At the HSE06 level, Os incorporated on the Al sublattice in wurtzite AlN [P6$_3$mc] (charge +2, spin 1/2, about Cs symmetry, nucleus: Al with 4 N at 1.86 to 1.95 Å, 3.24 Å from the atom with the most spin, mean of 2 alike) (remark: the isotropic part lacks core polarization) shows a smallest-magnitude principal component of A(²⁷Al) of 7.74 MHz, an intermediate-magnitude principal value of the ²⁷Al hyperfine tensor of 8.11 MHz and an aluminum-27 A-tensor principal value with the largest magnitude of 11.9 MHz.